Simulation summary

HSE gives the (20-1) surface of Cu6Zn3Sn3Se4S8 (space group Cm) (ending in Cu2SeS (out of Cu6Se4S2) over Zn3Sn3S6, from the bulk band edges) an IP of 5.68 eV.
r²SCAN with HSE06 band edges predicts that Zr on Y's site in Sr2YAg5S6 (space group C2/m) (in the growth that favours it most) (remark: further charges may be stable) has a formation energy E<sub>f</sub> of the defect with charge +1 for a Fermi level at the top of the valence band of -0.37 eV, a formation energy E<sub>f</sub> of the defect with charge 0 for a Fermi level at the top of the valence band of 1.19 eV and a formation energy E<sub>f</sub> of the defect with charge -1 for a Fermi level at the top of the valence band of 3.88 eV.
r²SCAN predicts that the (01-11) face of glaserite-type Cs<sub>1.5</sub>Na<sub>0.5</sub>MoO<sub>4</sub> (outermost layer a half layer of Cs, subsurface O) has a specific surface energy of 0.23 J/m2.
r²SCAN predicts that the (100) face of spinel Sn<sub>3</sub>N<sub>4</sub> (space group No. 227) (outermost layer a half layer of Sn, subsurface 2 N) has a surface relaxation Δz of the outer Sn atoms (relative to the slab center, outward positive) of 0.11 Å.
r²SCAN predicts that the (10-1) face of Pt<sub>3</sub>NiSi<sub>4</sub> (space group No. 11) (outermost layer PtSi, subsurface Ni) has a half the trace of the surface stress tensor (tensile positive) of 3.1 N/m.
HSE gives a substitutionally disordered alloy of Cu<sub>1.083</sub>Ag<sub>1.917</sub>AsS<sub>4</sub> (space group No. 31) a calculated band gap of 1.22 eV.
DD-RSH-CAM predicts that a Ge-for-As substitution (Ge<sub>As</sub>) in As<sub>2</sub>Se<sub>2</sub>S (space group No. 12) (on the 4i (0.11, 0, 0.42) site) has a (−/+) defect level above the top of the valence band of 0.21 eV and a (−/+) defect level below the bottom of the conduction band of 0.82 eV.
r²SCAN gives Ag on Cd's site next to P on Te's site in zinc-blende CdTe (space group F-43m) (remark: the host may rearrange around Ag_Cd–P_Te(0); a lower state of Ag_Cd–P_Te(+1) may be missing) a metastable (0/+) defect level above the top of the valence band of -0.20 eV.